With DFT (r2SCAN), we obtain for a missing O atom neighboring Zr incorporated on the Hf sublattice in m-HfO2 (net charge 0, at the O lattice position having 4 Hf atoms 2.14 to 2.25 Å away) (remark: such values missed their lab check) an initial-state O 1s core-level shift ΔE_B with respect to the perfect crystal for the atom at 2.1 Å from the defect centre of 0.08 eV, an O 1s binding energy shift from the defect-free crystal in the initial-state approximation, for one atom 2.2 Å from the defect centre (lower value of 2 site types at this distance) of 0.03 eV, an initial-state O 1s core-level binding energy shift relative to the pristine crystal for an atom 2.2 Å from the defect center (higher value of 2 inequivalent site types at that distance) of 0.14 eV, an initial-state O 1s core-level shift ΔE_B with respect to the perfect crystal for the atom at 2.5 Å from the defect centre of 0.01 eV, an initial-state O 1s core-level shift ΔE_B with respect to the perfect crystal for the atom at 2.8 Å from the defect centre of -0.03 eV and an initial-state O 1s core-level shift ΔE_B with respect to the perfect crystal for the atom at 3.0 Å from the defect centre of -0.05 eV.

Calculations on Hf-doped wurtzite AlN with Hf on 6.25% of cation sites and charge-compensating vacancies on 2.08% of cation sites ((0001) film, biaxial strain ε = +1%, one quasi-random cation arrangement in an Al44Hf3N48 cell) with DFT (r2SCAN) (remark: not checked against measurements) yield a lattice parameter a of 3.174 Å and a unit-cell dimension along the c axis of 4.969 Å.

With ωB97M-V//ωB97X-D3(BJ), we obtain for the gas-phase reaction Al(CH3CH(CH3)O)(CH3)2 + Si(OH)2(OSiH3)2 → Al(OSi(OH)(OSiH3)2)(CH3)2 + CH3CH(CH3)OH (second reactant: a molecular model of a geminal silanol; surface modeled: silica) (remark: not checked against measurements; no saddle was found, and the real rate may be far lower; the pair has a much lower bound form, so the molecule may stay on the site instead) a log10 of an upper bound on the fraction of collisions that lead to reaction at 400 °C in the high-pressure limit of -0.1.

Calculations on gaseous RhF(OH)⁺ (triplet, cation of: fluoro(hydroxo)rhodium) with r2SCAN-D4//ωB97X-D3(BJ) (remark: the singlet is spin-contaminated, so the true gap is probably about twice this) yield a singlet–triplet electronic energy gap (E_S − E_T) of 0.23 eV.

With r2SCAN+rVV10, we obtain for H2O adsorbed on zinc-blende ZnS(110), with one H2S for each top Zn, a third of them split into SH and H (non-dissociative adsorption, θ = 0.82 nm⁻²) (remark: not checked against measurements; the surface is metastable, as it has a lower form) an electronic adsorption energy ΔE_ads, exothermic negative of -0.51 eV.

With DD-PBE0 on HSE06 geometries, we obtain for the Ta interstitial in beta-Si3N4 (charge -2, spin 1/2, about C1 symmetry, nucleus: Si with 4 N at 1.80 to 1.95 Å and 1 Ta at 2.46 Å, 2.46 Å from the atom with the most spin) (remark: a lower, rearranged state exists) a ∫(ρ↑ − ρ↓) dV over the atom's Voronoi cell of 0.006 electrons.

Calculations on a shorted metal-insulator-metal capacitor with MoSi2(110) electrodes and a wurtzite GaN(0001) dielectric (8 cation planes thick, tetragonal MoSi2 strained to fit the film, single domain, planes counted from the interface that the polarization points away from) with r2SCAN+rVV10 (remark: not checked against measurements; the electrode is strained by up to 5.8%; an electrode reconstructed; an interface reacted) yield a polar cation–anion offset (out of plane, cation plane no. 7) of 0.65 Å and a polar cation–anion offset (out of plane, cation plane no. 8) of 0.42 Å.

Calculations on the gas-phase reaction HfCp2Cl2 + Si(NH2)3 → HfCp2Cl + SiCl(NH2)3 (second reactant: a molecular model of a K centre, which is a threefold Si with an unpaired electron; surface modeled: silicon nitride) with ωB97X-D3(BJ) yield a Hf–Cl bond distance (reacting bond, first reactant) of 2.41 Å, a Hf-Cl Mayer BO (reacting bond, reactant 1) of 1.03 and a Hf Hirshfeld charge (first reactant) of 0.51 e.

With r2SCAN on r2SCAN+rVV10 geometries, we obtain for a Cl atom (bonded to Ti of the surface; one of 2 alike) of reacted Cl2 (split into 2 × Cl (on Ti)) on bare (001) surface of C54-TiSi2 (adsorbed at an areal density of 0.64/nm²) (remark: the thin slab distorts; the surface is metastable, as it has a lower form; other products may be lower) a ground-state q_Bader(Cl) of -0.63 e, a net Bader charge of the core-ionized chlorine atom, core-hole charge included of -0.01 e and a Bader electron gain ΔN of the adsorbate in response to core ionization (overestimates the transferred charge) of 0.41.

Calculations on the ALD surface step TiI* + H* → Ti* + HI* on the N/Ti-terminated TiN(100) slab with rev-vdW-DF2 (remark: this method missed its lab check; no saddle, and the path may rise further; the top lies below the separated reactants or products) yield a forward barrier on the proposed reaction coordinate, measured from the reactants adsorbed apart from each other of 1.85 eV.

With HSE06 ΔSCF on r2SCAN+rVV10 geometries, we obtain for a C atom (bonded to 3 H and O) of intact adsorbed MeOH on bare Ge(100) slab with p(2×2) dimer buckling (adsorbed at an areal density of 0.78/nm²) (remark: less sure, as electrons probably drifted into a level that the hole pulls down) a C 1s binding energy (referenced to the vacuum level of the adsorbate-free surface, calibrated to one measured line) of 291.76 eV.

With LAK ΔSCF on r2SCAN geometries, we obtain for an In atom (with a share of the trapped electrons; neighbours O at 2.21, 2.32 and 2.37 Å; H at 2.26 Å; nearest metal Ga at 3.14 Å; 2.02 Å from the defect) at an O vacancy holding one H (charge -1; as H on metal; the missing O was bonded to 1 In and 3 Ga; nearest metals In at 2.0 Å, Ga at 2.1 Å, Ga at 2.2 Å, Ga at 2.4 Å and Ga at 3.2 Å) in amorphous In-Ga mixed oxide with a molar In-to-Ga ratio of 1:2 (remark: not checked against measurements; a learned potential made the glass; metals trap two of the electrons, and in HSE06 such forms are almost never as stable as charge +1; without the cell's charged background, about 0.2 eV higher per unit of positive charge) a XPS chemical shift ΔE_b of the In 3d level relative to its mean in the defect-free film of -0.44 eV.

With r2SCAN+rVV10, we obtain for the reaction Ru(tmm)(CO)3 → Ru(tmm)(CO)2* + CO* (Ru(tmm)(CO)3 = tricarbonyl(trimethylenemethane)ruthenium) at a full inhibitor layer of ethanol (bound by EtOH → C2H5O* + ½ H2; 4.2 per nm²) on pristine Pt(111) (slab cell with a surface area of 1.67 nm²) (remark: the reference layer relaxed to a lower form) a Bader charge on the reacting Ru atom in the transition state of 0.77 e and a Bader charge on the reacting C atom in the transition state of 0.99 e.

With DFT (r2SCAN), we obtain for a Ga atom (bonded to 5 O; to 4 O without the defect; 2.38 Å from the defect) at interstitial H (charge -1; as a hydroxyl; nearest metals Ga at 2.4 Å, In at 2.7 Å, In at 2.9 Å, Zn at 2.9 Å and In at 3.1 Å) in non-crystalline In–Ga–Zn oxide with [In]:[Ga]:[Zn] = 2:1:1 (remark: such values missed their lab check; a learned potential made the glass; the structure isn't a minimum in HSE06; it may ionize in a larger cell; metals trap two of the electrons, and in HSE06 such forms are almost never as stable as charge +1; includes a lasting rearrangement of the glass) a ⁷¹Ga quadrupolar coupling constant C_Q of -16.6 MHz and an EFG asymmetry parameter η of 0.63.

Calculations on an O atom (bonded to 2 In and 2 Zn at 1.90 to 2.48 Å) in amorphous In-Ga-Zn oxide (In:Ga:Zn = 4:2:3) (defect-free, quenched sample 6) with DFT (r2SCAN) (remark: such values missed their lab check; a learned potential made the glass) yield a ¹⁷O quadrupolar coupling constant C_Q of 2.27 MHz and an EFG asymmetry parameter η of 0.30.

With a collision-limit estimate on ωB97M-V//PBE0-D3(BJ), we obtain for the gas-phase reaction BMe2(CH2SiMe3) → BMe2 + CH2SiMe3 (remark: not checked against measurements) an upper-limit estimate of log10(k_∞ / s⁻¹) at T = 200 °C of -28.9, an upper-limit estimate of log10(k_∞ / s⁻¹) at T = 300 °C of -20.2 and an upper-limit estimate of log10(k_∞ / s⁻¹) at T = 400 °C of -14.1.

With scalar-relativistic Hartree-Fock, we obtain for an isolated pair of neutral Os and Pt atoms (lowest electronic state found, relative to the separate atoms) (remark: not checked against measurements) a potential energy of interaction with the atoms 0.45 Å apart of 7780.0 eV, a potential energy of interaction with the atoms 0.5 Å apart of 5434.2 eV, a potential energy of interaction with the atoms 0.6 Å apart of 2768.7 eV, a potential energy of interaction with the atoms 0.7 Å apart of 1526.3 eV, a potential energy of interaction with the atoms 0.8 Å apart of 877.4 eV and a potential energy of interaction with the atoms 0.9 Å apart of 518.5 eV.

Calculations on the reaction O-H* + Hf(NMe2)4 → O-Hf(NMe2)3* + HNMe2 (Hf(NMe2)4 = tetrakis(dimethylamido)hafnium) at a full inhibitor layer of methanesulfonic acid (bound by MeSO3H + OH* → CH3SO3* + H2O; 3.4 per nm²) on amorphous SiO2 with 4.1 OH per nm² (1.45 nm² cell, gas at 10 Pa) with transition-state theory on rev-vdW-DF2//r2SCAN+rVV10 (remark: not checked against measurements; from a constrained structure, not a true saddle; one patch of a glass that a learned potential made; the slab has a lower form; with estimated vibrations) yield a lg(r_net / s⁻¹) per site, competing pathways excluded, T = 150 °C of -19.0, a lg(r_net / s⁻¹) per site, competing pathways excluded, T = 250 °C of -16.4 and a lg(r_net / s⁻¹) per site, competing pathways excluded, T = 350 °C of -14.6.

With LAK + Landauer transport, we obtain for interstitial O at the asymmetric 52.2° grain boundary (3 -4 0)/(2 -11 10) (Σ75) in fcc Rh (site ranked 20 of 164 from the most stable by a learned potential, 0.92 solute atoms per nm²) (remark: the same calculation in r2SCAN missed its lab check on pure metals' clean boundaries; the solute changed the boundary's structure) a solute-induced increase in specific grain boundary resistance of 0.009 fΩ m², a specific resistance of 0.412 fΩ m², a R̄ (incident from (3 -4 0) grain) of 49.3 %, a R̄ (incident from (2 -11 10) grain) of 48.9 % and a Landauer–Büttiker conductance per unit area of 1.192 ×10¹⁵ S/m².

With HISS, we obtain for N on O's site in amorphous In-Zn oxide (In:Zn = 2:1) (mean over sites, Fermi level at the conduction band minimum, against ½N2 and ½O2) (remark: a learned potential made the glass; not checked against measurements, and a related check on crystals missed) a ΔE_f (charge +1) of 5.45 eV and a ΔE_f (charge -1) of 4.17 eV.

Calculations on the O vacancy in rhombohedral ZnInGaO4 (R3m) (ordered configuration, O site (3 Ga, 1 Zn neighbors), charge state q = 0, n_def = 1 × 10²⁰ cm⁻³) with r2SCAN + T-matrix and Boltzmann transport (remark: this method missed its lab check; the real, disordered material conducts heat much less well; a lower structure may have been missed; this charge state may not be the stable one) yield a mean phonon relaxation rate due to defect scattering at 0.5 THz of 0.018 ns⁻¹, a mean phonon relaxation rate due to defect scattering at 1 THz of 0.26 ns⁻¹, a mean phonon relaxation rate due to defect scattering at 1.5 THz of 1.4 ns⁻¹, a mean phonon relaxation rate due to defect scattering at 2 THz of 6.0 ns⁻¹, a mean phonon relaxation rate due to defect scattering at 3 THz of 49 ns⁻¹ and a mean phonon relaxation rate due to defect scattering at 4 THz of 30 ns⁻¹.

Calculations on the H interstitial in zinc-blende BAs (charge-neutral paramagnetic centers with 1 unpaired electron, N_def = 1×10^20 cm^-3) with PBEsol (partly with r2SCAN force constants) + T-matrix and Boltzmann transport (remark: the same calculation in r2SCAN missed its lab check; leaves out scattering by the defect's spin or reorientation; from a small supercell, whose images affect the defect strongly; rough, as an atom is too loosely held to be harmonic) yield a lattice thermal conductivity at 300 K with defect scattering from force-constant changes only (defect mass neglected) of 197 W/mK.

With DFT (r2SCAN), we obtain for an O atom (bonded to 3 In; 3.02 Å from the defect) at interstitial H (charge -1; as H on metal; nearest metals Zn at 1.7 Å, In at 1.7 Å, Zn at 2.5 Å, In at 3.1 Å and In at 3.3 Å) in non-crystalline In–Ga–Zn oxide with [In]:[Ga]:[Zn] = 5:1:3 (remark: not checked against measurements; a learned potential made the glass; usually not the lowest form at this charge; without the cell's charged background, about 0.2 eV higher per unit of positive charge; with the core hole its sign may differ) an O 1s XPS binding energy shift (initial-state approximation) referenced to the mean of all O sites in the defect-free film of -0.28 eV and an O 1s binding energy shift in the initial-state approximation, relative to the same atom without the defect of -0.02 eV.

Calculations on a nitrogen–gallium divacancy in GaN (in the q = -2 charge state) with DFT (r2SCAN) (remark: such values missed their lab check) yield an initial-state N 1s core-level shift (CLS) in binding energy vs. pristine bulk, mean over 3 atoms 2.6 Å from the defect centre of -2.17 eV and an initial-state N 1s core-level shift (CLS) in binding energy vs. pristine bulk, mean over 2 atoms 3.3 Å from the defect centre of -0.54 eV.

Calculations on a shorted capacitor of polar (Pca21) Hf0.5Zr0.5O2 (111) between Mo(111) electrodes (6 cation planes thick, ordered alloy, bcc Mo strained to fit the film, abrupt single-domain model, polarization counted from cubic fluorite) with PBEsol on r2SCAN+rVV10 geometries (remark: not checked against measurements; the electrode is strained by up to 7.2%) yield an out-of-plane electric field in the film (negative when opposite to the polarization) of 1.7 MV/cm.

With DFT (r2SCAN), we obtain for cubic NiAl (Pm-3m) (uniaxial strain ε_zz, z ⊥ (100), ε_xx = ε_yy = ε_xy = 0) (remark: run without spin, though a magnetic state lies lower at the highest stress; past the first instability in r2SCAN) a true stress in tension at 39% strain of 32.5 GPa, a true stress in tension at 42% strain of 33.3 GPa, a true stress in tension at 45% strain of 34.1 GPa, a true stress in tension at 48% strain of 34.7 GPa, a true stress in tension at 51% strain of 35.2 GPa and a true stress in tension at 54% strain of 35.5 GPa.

Calculations on the reaction Al(EtCp)I* → Al(EtCp)* + I* on Al/Co-terminated CoAl(110) with r2SCAN+rVV10//rev-vdW-DF2 (remark: the same calculation in rev-vdW-DF2 missed its lab check; an earlier saddle may be higher; the slab's lower magnetic state isn't used) yield an E_TS − E_IS, with the adsorbed reactant as initial state of 0.62 eV.

With r2SCAN+rVV10, we obtain for m-ZrO2(-111), initially bare, θ(HBr) = 5.3 nm⁻² (A = 1.33 nm² per surface cell) (remark: a rebuilt layer, which a real surface needn't reach; from a provisional projection) an initial-state average ICOHP of the back bonds to O left unbroken, for surface Zr that gains 1 added Br neighbours of -4.10 eV and an avg. ICOHP (Zr–O back bonds, intact), after modification, surface Zr bound to 1 added Br of -4.12 eV.

With r2SCAN+rVV10, we obtain for the reaction AgI* + PMe3(g) → AgI(PMe3)* at the added Ag atom (originally bonded to 3 Ag) on Ag(111) with a single adatom (A = 1.80 nm² per surface cell) (remark: not checked against measurements) a ligand uptake energy (negative = exothermic) of -1.56 eV.

With ωB97X-D3(BJ), we obtain for an intermediate of the gas-phase addition WOCl4 + BCl3 → W(BCl2O)Cl5 (singlet, with both the old and the new bonds) an interatomic distance R(B-Cl) for the bond cleaved during the reaction of 2.03 Å, a Mayer bond order (MBO) of the B–Cl bond cleaved during the reaction of 0.70, a d(W–Cl) for the bond formed by the reaction of 2.51 Å, a MBO of the W–Cl bond that forms in the reaction of 0.60, a d(B–O) for the bond formed by the reaction of 1.48 Å and a MBO of the B–O bond that forms in the reaction of 0.83.

Calculations on an In atom (neighbours O at 2.12, 2.16, 2.17, 2.21, 2.24 and 2.26 Å; nearest metal Zn at 2.94 Å; 4.4 Å from the defect) at an O vacancy (charge +1; the missing O was bonded to 2 In, 1 Ga and 1 Zn; nearest metals Ga at 1.9 Å, In at 2.1 Å, Zn at 2.5 Å, In at 2.7 Å and Ga at 3.0 Å) in non-crystalline In–Ga–Zn oxide with [In]:[Ga]:[Zn] = 1:1:2 with HSE06 on r2SCAN geometries (remark: a learned potential made the glass; this form is never the stable one in HSE06) yield a s contribution to the local spin moment in the PAW sphere of 0.002 electrons, a p-orbital spin population in the atom's PAW sphere of 0.000 electrons and a d-orbital spin population in the atom's PAW sphere of 0.000 electrons.

With r2SCAN-D4//ωB97X-D3(BJ), we obtain for the reactant-side complex (gas-phase addition, MoOCl3 + NH3 → Mo(NH2)(OH)Cl3) (spin multiplicity 2) (remark: not checked against measurements) a H(298 K) − ΣH(free reactants, 298 K) of -122.8 kJ mol⁻¹.